{"compound": "SnBi4S7", "space_group": "Cm", "system": "-1.5% uniaxial strain along [100]", "method": "B3PW91", "theoretical energy band gap [eV]": 1.33}
{"compound": "orthorhombic intermetallic Gd3Pb7", "space_group": "Cmmm, #65", "method": "r²SCAN", "theoretical energy band gap [eV]": 0.00}
{"compound": "tetragonal intermetallic Ti4AuZn3", "space_group": "P4/mmm, #123", "method": "r²SCAN+SOC", "theoretical energy band gap [eV]": 0.00}
{"compound": "cubic hafnium palladium germanide Hf4Pd7Ge6", "space_group": "Im-3m, #229", "system": "under 2.5 GPa pressure", "method": "LAK", "theoretical energy band gap [eV]": 0.00}